With r2SCAN+rVV10, we obtain for rearranged bare monoclinic HfO₂(001) after adsorption of 17.1 HF/nm² (1.05 nm² cell) (remark: a rebuilt layer, which a real surface needn't reach) a mean net atomic charge (Bader) of added H with 1 O neighbors of 0.64 e and a ⟨d(H–O)⟩ for added H bonded to 1 O of 0.977 angstrom.
With B3LYP-D4/C-PCM, we obtain for the aqueous cleavage of the V-O bond of VO(OH)2-OVO(OH)2 (a cluster model of V2O5) by water (3 further explicit waters, in pure water, hydrolysis) (remark: this method missed its lab check; the metal has fewer neighbors than in many solids, so may react far more easily than its film; the metal may hold too few waters; ωB97M-V's barriers on metals are below measured ones; forms with a further bridge, which can be much lower, were left out) a ΔG(lower → upper point) at T = 25 °C using the barrier-determining pair from ωB97M-V of 51.6 kJ mol⁻¹.
With HISS, we obtain for an As dangling bond (backed by two Ga) with added H near the interface of Al2O3 on As-terminated GaAs(001) (0.7 Å into the GaAs from interface 1, the upper As-terminated (001) face of GaAs against Al2O3) (remark: one site in one model; a lower structure may be missing; not checked against measurements) an energy gain on capture of a free H atom (positive if bound) without change of the charge state 0 of 2.92 eV, an energy released on binding a free H atom when E_F lies at the top of the GaAs valence band of 1.71 eV, a binding energy with respect to free atomic hydrogen for a mid-gap Fermi level in GaAs (positive means favourable) of 2.52 eV and a binding energy relative to an isolated H atom with the Fermi level at the conduction band minimum of GaAs (positive = bound) of 2.15 eV.
Calculations on an O atom (bonded to 2 In, 1 Ga and 1 Zn; 2.84 Å from the defect) at an O vacancy holding one H (charge -1; as H on metal; the missing O was bonded to 3 In and 1 Zn; nearest metals In at 2.1 Å, Zn at 2.3 Å, In at 2.5 Å, In at 2.8 Å and Ga at 3.0 Å) in amorphous InGaZnO4 with LAK on r2SCAN geometries (remark: such values missed their lab check; a learned potential made the glass; it may ionize in a larger cell; metals trap two of the electrons, and in HSE06 such forms are almost never as stable as charge +1; includes a lasting rearrangement of the glass) yield a NQCC C_Q for ¹⁷O of 2.13 MHz.
With ωB97M-V without VV10//ωB97X-D3(BJ), we obtain for gaseous AlMe2Cl (name: chlorodimethylaluminium (DMAC)) (remark: not checked against measurements) a mean static electronic polarizability volume α′ of 9.73 Å³.
With harmonic transition-state theory on r2SCAN+rVV10//rev-vdW-DF2, we obtain for CCHCHCCHC(ads) → CCHCHC(ads) + CHC(ads) on N-covered Rh(111), initial N coverage 4.0 atoms nm⁻² (1.01 nm² cell) (remark: the same calculation in rev-vdW-DF2 missed its lab check on clean surfaces' barriers; the layer rearranges into a higher form than its reference, and a lower one may exist; the slab's lower magnetic state isn't used) a log10 of the forward rate coefficient in s⁻¹ at 200 °C of -3.9, a log10 of the forward rate coefficient in s⁻¹ at 300 °C of -0.8 and a log10 of the forward rate coefficient in s⁻¹ at 400 °C of 1.4.
Calculations on SiH₃ adsorbed on a bare NiSi(010) slab, Pnma convention with the shortest lattice constant along b (coverage 0.89 per nm², intact) with rev-vdW-DF2 (remark: not checked against measurements; may include a relaxation of the slab itself; the thin slab distorts; the surface is metastable, as it has a lower form; at best metastable, as a reacted form is lower in r2SCAN+rVV10) yield a ΔE_ads (negative means binding) of -2.53 eV.
With LAK, we obtain for Heusler LuPd₂Sn (r2SCAN structure) an average Fermi velocity of 6.63 ×10⁵ m/s.
With r2SCAN, we obtain for Ru₂Al₃ (space group I4/mmm, no. 139) (Os2Al3-type structure, in tension along [100], other stresses relaxed) a transverse strain perpendicular to the loading direction and to [010] at 13.8% tensile strain of -3.4 % and a transverse strain perpendicular to the loading direction and to [010] at 15% tensile strain of -3.7 %.
With HSE06+D3(BJ)//r2SCAN+rVV10, we obtain for bare β-Si3N4(0001) (remark: the surface is metastable, as it has a lower form; a thin slab's edges, which may be those of its other face) a valence band maximum relative to the vacuum level of -6.75 eV and a conduction band minimum relative to the vacuum level of -3.02 eV.
Calculations on an isolated pair of neutral Rb and Rh atoms (lowest electronic state found, relative to the separate atoms) with scalar-relativistic ωB97M-V (remark: not checked against measurements) yield an interaction potential at an internuclear distance of 0.3 Å of 10080.9 eV, an interaction potential at an internuclear distance of 0.35 Å of 6804.8 eV, an interaction potential at an internuclear distance of 0.4 Å of 4835.9 eV, an interaction potential at an internuclear distance of 0.45 Å of 3415.5 eV, an interaction potential at an internuclear distance of 0.5 Å of 2443.9 eV and an interaction potential at an internuclear distance of 0.6 Å of 1360.1 eV.
Calculations on D513 Ni2Al3(11-20) with one adsorbed N atom per cell (135 Å² surface cell) with PBEsol + Boltzmann transport (remark: the same calculation in r2SCAN missed its lab check on pure metals) yield a fraction of drift momentum lost in surface scattering, 1 - p (0 if specular) of 0.438, a direction-averaged (ρ − ρ_bulk)·d per surface of a thick film of 12.18 μΩ cm nm, a Δρ·d per surface, thick-film limit, I ∥ [0001] of 13.56 μΩ cm nm, a Δρ·d per surface, thick-film limit, I ∥ [1-100] of 10.81 μΩ cm nm, a defect cross-section for diffuse scattering of 44.3 Å² and a defect-induced increase in the resistivity-thickness product, scaled to a defect density of 1 nm⁻² of 12.33 μΩ cm nm.
With r2SCAN, we obtain for Be substituting for Pb in orthorhombic perovskite PbZrO₃ (space group Pbam, no. 55) (on the 4g site with 4 O neighbours at a mean 2.50 Å) a nearest-neighbor Be-O distance (charge state 0) of 1.55 angstrom, a Be dopant offset from the lattice site at q = 0 of 1.37 angstrom, a nearest-neighbor Be-O distance (charge state -2) of 1.54 angstrom and a Be dopant offset from the lattice site at q = -2 of 1.52 angstrom.
With HSE06, we obtain for Zr substituting for Si in α-quartz SiO₂ (space group P3₂21, no. 154) (in its lowest form at each charge) (remark: not checked against measurements) a P_min (q = 0), lowest principal value of the elastic dipole tensor P_ij (P > 0 for expansion) of -0.3 eV, a middle principal value of the elastic dipole tensor P_ij at q = 0 (positive = expands the crystal) of 4.6 eV and a maximum eigenvalue of the elastic dipole tensor P_ij for q = 0 (positive = expansive) of 9.9 eV.
Calculations on CH₂CH_ad → C₂H₂_ad + H_ad on the (010) facet of ScSi terminated by both Sc and Si (axis lengths c < a < b) with harmonic transition-state theory on rev-vdW-DF2 (remark: this method missed its lab check on barriers) yield a log10 of the forward rate coefficient in s⁻¹ at 200 °C of 1.9, a log10 of the forward rate coefficient in s⁻¹ at 300 °C of 3.6 and a log10 of the forward rate coefficient in s⁻¹ at 400 °C of 4.9.
Calculations on a single Co adatom on H-terminated Si(110) (one H per surface Si atom) (including any reaction with the surface) with HSE06+D3(BJ)//r2SCAN+rVV10 (remark: the same calculation in r2SCAN+rVV10 missed its lab check; it reacts with the surface, and a lower structure may well be missing) yield a single-atom adsorption strength relative to the gas-phase atom (higher = more strongly bound) of 1.86 eV.
Calculations on NbOI₂-type monolayer NbOI₂ (at -2% biaxial strain, in a form with no polar shift, on the polar form's lattice) with r2SCAN (remark: not checked against measurements; it has no polar well) yield a total energy minus that of the polar form of 0.0 meV per 8-atom cell.
With ωB97M-V//ωB97X-D3(BJ), we obtain for the gas-phase abstraction Ru(EtCp)(dmpd) + CH3 → Ru(CH3C(CH2)CHC(CH2)CH2)(EtCp) + CH4 (dmpd: 2,4-dimethylpentadienyl) (remark: this method missed its lab check on activation energies) an enthalpy of activation at 298 K (doublet pathway, from separated reactants) of 44.8 kJ mol⁻¹.
With r2SCAN+rVV10, we obtain for the reaction Si-O + HCl → Si-Cl + H-O of one molecule with one Si-O bond in OSG network (SiCOH) of composition Si₂₂C₂₂O₃₃H₆₆ with as many CH3 groups as silicon atoms (at one 1.63 Å bond picked as typical, with the attacked Si bonded to 3 O and 1 C, and the leaving O to 2 Si at an angle of 133° to the bond, in the product) (remark: the glass is a bond-switching model) an internuclear distance r between the attacked silicon and the leaving oxygen of 3.33 angstrom, a Si(attacked)–Cl(molecule) distance of 2.04 angstrom, a separation of the migrating hydrogen from the molecule-derived chlorine of 3.25 angstrom and a leaving O–transferred H separation of 0.97 angstrom.
Calculations on the reaction Si-O + HBr → Si-Br + H-O of one molecule with one Si-O bond in Si₂₇C₁₈O₄₅H₅₄ model of porous organosilicate glass (SiCOH) with two methyls for every three silicon atoms (at the bond with the lowest transition state found) with r2SCAN+rVV10 (remark: barely checked against measurements; the glass is a bond-switching model; probably about 0.2 eV too low, to judge by coupled cluster on molecules) yield an E_a (from the molecule's lowest state next to the bond) of 1.08 eV.
Calculations on the gas-phase dissociation MoO2(OH)⁻ → MoO(OH)⁻ + O with ωB97M-V//ωB97X-D3(BJ) (remark: not checked against measurements) yield a dissociation energy D_0 of 7.06 eV.
Calculations on AlMe3 adsorbed on bare θ-TaN(0001), ending in Ta (coverage 1.12 per nm², intact) with r2SCAN+rVV10 (remark: the surface is metastable, as it has a lower form; at best metastable, as a reacted form is lower in r2SCAN+rVV10) yield an E_def,surf of 0.19 eV, a ΔE_def of the adsorbate of 0.59 eV, a ΔE_int of the deformed adsorbate and slab of -3.37 eV and a ΔE_c,nl on adsorption (nonlocal dispersion term) of -0.57 eV.
Calculations on Ge dangling-bond defect of the Ge_2O≡Ge type near the interface of Al₂O₃ on Ge(001) (0.3 Å into the Ge from interface 2, the lower (001) face of Ge against Al2O3, total charge +1, reaction: Ge-H + H on an anion → bare Ge + H2) with r2SCAN (remark: one path at one site in one model; only H's modes are counted; not checked against measurements) yield a ZPE correction to the forward barrier (H) of -0.132 eV, a ZPE(TS) − ZPE(initial state), D isotope of -0.093 eV, a ΔZPE‡_rev (H) of -0.021 eV, a ΔE_ZPE,rev (D) of -0.015 eV, a reaction ZPE change, products minus reactants, with ¹H of -0.110 eV and a ΔZPE of reaction for D of -0.078 eV.
Calculations on gas-phase fragmentation of the SiCl₂(OSiH₃)⁻ anion to SiCl(OSiH₃)⁻ and atomic chlorine with ωB97M-V//ωB97X-D3(BJ) (remark: not checked against measurements) yield a dissociation energy D_0 of 4.85 eV.
With r2SCAN+rVV10, we obtain for Pt_2/GaN(10-10) (clean surface) (lowest heaped or upright form) a minimum Pt–Pt distance within the cluster of 2.33 angstrom, a minimum distance to surface N atoms of 2.04 angstrom, a cluster net charge from Bader analysis of -0.15 e, a Hirshfeld-partitioned net spin moment on the supported cluster of 1.9 Bohr magnetons and a cluster/support interaction energy with the isolated cluster kept at its adsorbed geometry (positive for attraction) of 3.33 eV.
With ωB97M-V//PBE0-D3(BJ), we obtain for the gas-phase reaction Zr(OiPr)4 + H2S → Zr(OiPr)3(SH) + iPrOH (remark: not checked against measurements) a ΔH_rxn at 298 K of 38.2 kJ mol⁻¹, a Δ_rG (298 K, 1 bar) of 30 kJ mol⁻¹, a Δ_rG (500 K, 1 bar) of 23 kJ mol⁻¹ and a Δ_rG (700 K, 1 bar) of 15 kJ mol⁻¹.
Calculations on an isolated Se⁰–Au⁰ atom pair (lowest electronic state found, head-on collision, by centre-of-mass energy) with scalar-relativistic Hartree-Fock (remark: not checked against measurements) yield a r_min(E = 1 eV) of 1.972 angstrom, a r_min(E = 3 eV) of 1.854 angstrom, a r_min(E = 10 eV) of 1.656 angstrom, a r_min(E = 30 eV) of 1.432 angstrom, a r_min(E = 100 eV) of 1.171 angstrom and a r_min(E = 300 eV) of 0.937 angstrom.
Calculations on a freestanding (110)-oriented tetragonal Hf₀.₅Zr₀.₅O₂ (P42/nmc) thin film with a thickness of 6 cation layers (indexed on a 3.6 × 3.6 × 5.2 Å cell, Hf and Zr in alternate planes, at -1.5% biaxial strain, bare) with r2SCAN+rVV10 (remark: not checked against measurements; it may have no barrier to the lower form; only metastable) yield a layer-averaged cation Bader charge (cation layer 1 from the surface, mean of top and bottom) of 2.60 e, a layer-averaged cation Bader charge (cation layer 2 from the surface, mean of top and bottom) of 2.67 e and a layer-averaged cation Bader charge (cation layer 3 from the surface, mean of top and bottom) of 2.67 e.
Calculations on the gas-phase reaction Al(CH3CH(CH2)CH3)2(EtCp) → Al(CH3CH(CH2)CH3)(EtCp) + CH3CH(CH2)CH3 with ωB97M-V//PBE0-D3(BJ) (remark: not checked against measurements) yield a Δ_rH(298 K) of 322.0 kJ mol⁻¹.
Calculations on a surface Ru atom (bonded to H, 6 Al and 4 Ru; level with the adsorbate-free surface's top heavy atom; one of 4 alike) beside reacted Si2H6 (split into 2 × SiH (on Ru) and 4 × H (on Ru)) on clean RuAl(110) slab (coverage 1.00 per nm²) with r2SCAN on r2SCAN+rVV10 geometries (remark: other products may be lower) yield a ground-state Bader charge of Ru of -1.67 e and a Bader charge on core-ionised Ru, counting the hole's positive charge of -1.52 e.
With r2SCAN, we obtain for an O atom (bonded to 3 In and 1 Zn; 3.22 Å from the defect) at interstitial H (charge +1; as a hydroxyl; nearest metals Zn at 2.5 Å, Zn at 2.6 Å, Ga at 2.7 Å, In at 2.7 Å and In at 2.9 Å) in amorphous In-Ga-Zn oxide (In:Ga:Zn = 2:2:1) (remark: such values missed their lab check; a learned potential made the glass) a NQCC C_Q for ¹⁷O of 2.64 MHz and a quadrupole asymmetry parameter η of 0.65.
With PBEsol + dilute-defect thermodynamics, we obtain for a Ca-on-Al antisite defect in Al₄Ca (space group I4/mmm, no. 139) (the 4d Al site) (remark: not checked against measurements) an effective defect formation energy in the stoichiometric compound at low temperature of 3.00 eV.